Computed values

MoS7SeTi2Zr (Cm, No. 8) / hybrid DFT (HSE06) / calculated band gap Eg: 0.00 eV
ordered Mg0.4Cd0.6Se0.4Te0.6(1 0 0) slab (Imm2, No. 44), 8.9 Å thick film / DFT (r2SCAN) (remark: doubtful: the cells may differ in a second way, such as a distortion that only some of them made, so their differences needn't come from the stated change) / CBM depth below vacuum: 3.75 eV
PdTa5W4(1 0 1) slab (P4/mmm, No. 123), 12.7 Å thick film / DFT (r2SCAN) / calculated band gap Eg: 0.00 eV
AlMg5Sc6 (Cmmm, No. 65), Zn-for-Mg substitution (next to 6 Mg and 8 Sc), 1-in-15 replacement / DFT (r2SCAN) / lattice parameter a: 5.011 angstrom / cell length b: 15.05 angstrom / unit-cell parameter c: 7.051 angstrom / mean dopant-site bond length (CN = 14): 3.253 angstrom / change in cell volume per atom: -1.377 %
RuRhPt2Co2Al6 (I4mm) / DFT-PBEsol / ρ: 9.372 g cm⁻³ / mean nearest-neighbor separation: 2.527 angstrom / lattice parameter a: 4.224 angstrom / unit-cell parameter c: 17.36 angstrom / average distance from Ru to its 14 nearest neighbors: 2.731 angstrom / average distance from Rh to its 14 nearest neighbors: 2.733 angstrom
Fr3IO (P63/mmc, No. 194) / hybrid DFT (HSE06) / calculated Eg^dir: 2.354 eV
Pd3AuZn (C2/c), (001) surface, 9.0 Å film / SG4 (remark: doubtful: it includes the strain energy of another functional's geometry) / E_surf: 1.43 J/m2
chalcopyrite CuInSe2 (I-42d), Mg substituting for In, 1 in 8 / DFT (r2SCAN) / lattice parameter a: 5.775 angstrom / unit-cell parameter c: 11.70 angstrom / mean dopant-site bond length (CN = 4): 2.570 angstrom / change in cell volume per atom: -0.785 %
ordered InTe0.5Se0.5 (P-3m1, No. 164), 2D sheet, 2-layer stack / DFT (LDA) / CBM depth below vacuum: 4.83 eV
InRh2Ta2, (001) thin film, approximately 8 Å thick, indexed in the ordered unit cell, with Nb on the outermost Ta sites / rVV10 / WF: 4.64 eV
C4HfTa3 (Cmmm, No. 65), neutral Ta vacancy (site 2 of 2), periodic cell with 32 atoms / DFT (r2SCAN) / average outward relaxation of the first-neighbor shell around the defect: 0.052 angstrom / largest host-atom relaxation distance: 0.097 angstrom
LaLuO12W3 (Cc, No. 9) / B1WC / median energy of optical excitations: 9.535 eV
ordered In0.75Ga0.25P0.5Sb0.5(11-20) slab (R3m, No. 160), 6.5 Å thick film / DFT-PBEsol / E_surf: 0.56 J/m2
Br6CdTa2 (C2/m, No. 12) / DFT (LDA) (remark: doubtful: it includes the strain energy of another functional's geometry) / formation energy per atom: -1.16 eV atom⁻¹
CdLiPSe4(1 0 0) slab (I-4, No. 82), 9.3 Å thick film / DFT-PBEsol / E_surf: 0.25 J/m2
NbPd8(1 0 0) slab (I4/mmm, No. 139), 16.5 Å thick film / DFT-PBEsol / E_surf: 2.14 J/m2
B4ReU(0 1 0) slab (Cmmm, No. 65), 13.9 Å thick film / hybrid DFT (HSE06) / density of states N(E) averaged over approximately EF ± 0.2 eV: 0.344 states/eV per atom
CuIrTi4(1 1 0) slab (P4/mmm, No. 123), 6.4 Å thick film / HSE03 / calculated band gap Eg: 0.00 eV
AgInMg2Se4(0 1 0) slab (Cm, No. 8), 10.6 Å thick film / HISS / calculated Eg^dir: 2.311 eV
BaAg2VS4 (I222) / hybrid DFT (HSE06) (remark: doubtful: it includes the strain energy of another functional's geometry) / formation energy per atom: -1.05 eV atom⁻¹
Ga5Al3Sb8 (Amm2), Pb substituting for Al (site 2 of 2), 1 in 6 / hybrid DFT (HSE06) / calculated largest energy gap near the Fermi level: 0.380 eV / calculated energy gap between occupied and unoccupied states: 0.000 eV
Co2Sn3 (P63/mmc), (0001) surface, 12.6 Å film / HISS (remark: doubtful: it includes the strain energy of another functional's geometry) / E_surf: 0.98 J/m2
CaH4Pt(1 0 0) slab (Immm, No. 71), 11.6 Å thick film / HISS / calculated band gap Eg: 2.67 eV
MnGe2Cl6 (C2/m), neutral H interstitial, 27-atom cell, from the pure elements / hybrid DFT (HSE06) (remark: doubtful: it includes the strain energy of another functional's geometry) / defect formation energy: 1.97 eV
CuRhSe4 (P2/m, No. 10) / hybrid DFT (HSE06) (remark: doubtful: it includes the strain energy of another functional's geometry) / formation energy per atom: -0.37 eV atom⁻¹
Y2CoAl4Ge2, (001) film, about 10 Å thick (on the ordered crystal's own axes), with La for the outermost Y / LDA+SOC / density of states N(E) averaged over approximately EF ± 0.2 eV: 0.628 states/eV per atom
Pd3Rh2(0001) slab (R-3m, No. 166), 11.1 Å thick film / HSE03 (remark: doubtful: it includes the strain energy of another functional's geometry) / E_surf: 2.64 J/m2
PrMn2Ge2 (I4/mmm) / DFT-PBEsol / V/N: 16.5 Å^3/atom
NiCu3Al2 (P3m1) / optB86b-vdW (remark: doubtful: a missing or small moment may come from starting with too little spin, or none) / density of states N(E) averaged over approximately EF ± 0.4 eV: 0.529 states/eV per atom
B4Mg11MnN12 (I4/mmm, No. 139), dopant pair: middle / hybrid DFT (HSE06) / shortest Mn–Mn distance: 3.863 angstrom
Rh3Se8 (R-3, No. 148), Ni-for-Rh substitution, 1-in-9 replacement / DFT-PBEsol / density of states N(E) averaged over approximately EF ± 0.4 eV: 0.326 states/eV per atom / spin polarization near the Fermi level: -0.47 % / cell spin magnetic moment: 0.354 μB / largest on-site spin moment: 0.183 μB
CoCu5Ti6(0 0 1) slab (C2/m, No. 12), 6.3 Å thick film / DFT (LDA) / density of states N(E) averaged over approximately EF ± 0.2 eV: 1.551 states/eV per atom / spin polarization near the Fermi level: 8.88 % / largest on-site spin moment: 0.432 μB